Computed values

r2SCAN+rVV10 run on Immm CsO(010) deposited on P3̄m1 HfS₂(0001) finished: work of separation = 0.47 J/m², shortest distance across = 3.03 Å, interface dipole = -2.58 eV
r2SCAN+rVV10 run on Fm-3m PbSe(111) on R3m InGaZnO4(11-20) finished: work of separation = 0.56 J/m², shortest distance across = 2.32 Å, interface dipole = -0.64 eV
r2SCAN+rVV10 run on I41/amd YVO4(100) on R-3m RbNdS2(0001) finished: work of separation = 0.25 J/m², shortest distance across = 2.89 Å, interface dipole = 2.35 eV
r2SCAN+rVV10 run on CuZn(110) coating on N-terminated MoN(112̄0) finished: work of separation = 1.12 J/m², work of adhesion (at most twice the metal's surface energy) = 1.12 J/m², contact angle = 108 degrees, spacing = 1.09 Å
r2SCAN+rVV10 run on I4/mmm Ca4Bi2O(001) on P4/nmm Ba2OTe(001) finished: work of separation = 0.41 J/m², shortest distance across = 3.25 Å, interface dipole = 0.86 eV
r2SCAN+rVV10 run on I41/a BaMoO4(101) on Pna21 MgSiN2(010) finished: work of separation = 0.83 J/m², shortest distance across = 1.78 Å, interface dipole = -2.67 eV
r2SCAN+rVV10 run on I4/mcm Co2B(211) on P63/mmc WS2(0001) (remark: this method failed a lab check: work of separation) finished: work of separation = 0.75 J/m²
r2SCAN+rVV10 run on P6₃/mmc VP(101̄0) deposited on Im3̄m W(100) finished: work of separation = 4.30 J/m², shortest distance across = 2.37 Å, contact potential = 0.63 eV
r2SCAN+rVV10 run on Pnnm RuSb2(010) on F-43m ScNiSb(110) finished: work of separation = 1.80 J/m², shortest distance across = 2.48 Å, interface dipole = 0.71 eV
r2SCAN+rVV10 run on P6₃/mmc AgCoO₂(101̄0) deposited on F4̄3m AlAs(110) finished: work of separation = 1.22 J/m², shortest distance across = 1.80 Å, interface dipole = -0.08 eV
r2SCAN+rVV10 run on R3̄m Ca₂AsI(101̄1) deposited on I4̄2d ZnSnP₂(110) finished: work of separation = 0.66 J/m², shortest distance across = 2.34 Å, interface dipole = -1.37 eV
r2SCAN+rVV10 run on P3̄m1 Sb₂Te(0001) deposited on P2₁/c Bi₂O₃(010) (remark: this method failed a lab check: work of separation) finished: work of separation = 0.32 J/m²
r2SCAN+rVV10 run on Pnnm In4Se3(010) on F-43m InP(110) finished: work of separation = 0.55 J/m², shortest distance across = 2.63 Å, interface dipole = -0.32 eV
r2SCAN+rVV10 run on CuZn(110) coating on C49-structured TiSi₂(001) finished: work of separation = 2.60 J/m², work of adhesion (at most twice the metal's surface energy) = 2.60 J/m², contact angle = 52 degrees, spacing = 1.99 Å
r2SCAN+rVV10 run on Pnma Pt₂Ge₃(001) deposited on Fm3̄m CdO(100) (remark: this method failed a lab check: work of separation) finished: work of separation = 1.64 J/m²
r2SCAN+rVV10 run on Li(110) coating on PtSi(111) (remark: this method failed its lab check) finished: work of separation = 2.46 J/m², work of adhesion (at most twice the metal's surface energy) = 1.10 J/m², contact angle = 0 degrees